- orthorhombic gallium iron oxide, (010) slab, top layer O, then a half-occupied layer of O and Fe, from the bulk band edges: r2SCAN+U CBM depth below vacuum 4.82 eV
- tetragonal GeOSc (P4/nmm, no. 129), (001) slab, top layer Sc, then 2 O and, on the other side, top layer 2 Ge, then Sc: r2SCAN meta-GGA surface energy averaged over both terminations 1.45 J/m2, tensile surface stress averaged over both faces and all in-plane directions -0.6 N/m